Simulation summary

Compound & Symmetry & Method & Result \\
\hline
C13H9ClCu2N4 & P-1, no. 2 & r2SCAN+rVV10 & me* at 11° from [01−1] 0.97 mₑ; me* at 7° from [111] 2.5 mₑ; me* at 26° from [10−1] 4.8 mₑ \\
K2AuI & P21/m & r2SCAN+rVV10 & b-axis electron effective mass 0.26 mₑ; effective electron mass in the a direction 0.61 mₑ; out-of-plane (⊥ ab) electron effective mass m* 28 mₑ \\
Bi3Mn4O15N & P312, no. 149 & r2SCAN+U+rVV10 & electron effective mass in the ab plane 4.7 mₑ \\
Sc3Cu2CsTe6 & C2/m, no. 12 & r2SCAN+rVV10 & effective electron mass at 6° to the a direction 0.36 mₑ; b-axis electron effective mass 0.72 mₑ; electron effective mass along a direction 6° from the reciprocal axis c* 1.9 mₑ \\
MnPbRbBr5 & C2/c, no. 15 & r2SCAN+U+rVV10 & electron effective mass along a direction 5° from the reciprocal axis c* 1.8 mₑ; b-axis electron effective mass 1.9 mₑ; effective electron mass at 5° to the a direction 2.1 mₑ \\
BaCaMgSe3 & Cmcm & r2SCAN+rVV10 & effective electron mass in the a direction 0.32 mₑ; b-axis electron effective mass 0.55 mₑ; electron effective mass along c 0.73 mₑ \\
AgLaSe2 & Pm, no. 6 & r2SCAN+rVV10 & effective electron mass at 7° to the a direction 0.25 mₑ; b-axis electron effective mass 0.49 mₑ; electron effective mass along a direction 7° from the reciprocal axis c* 0.88 mₑ \\
C8H20N2O4 & P-1 & r2SCAN+rVV10 & effective mass of electrons (4° from the normal to the a–c plane) 5.6 mₑ; electron effective mass along [101] 39 mₑ \\